First-principles data

rhombohedral GeSe was studied in HSE06, where its p-type Fermi surface complexity factor calculated with the HSE06 hybrid functional equals 13.3, its HSE06 hole effective mass along the lightest direction equals 0.20 m_0, its HSE06 hole effective mass along the heaviest direction equals 0.53 m_0, its minimum vertical separation between the two highest valence bands near the VBM (HSE06) equals 2.18 eV, its assured hole Fermi surface complexity factor (HSE06) equals 10.5 and its assured hole DOS mass m_dh calculated with the HSE06 hybrid functional equals 1.26 m_0.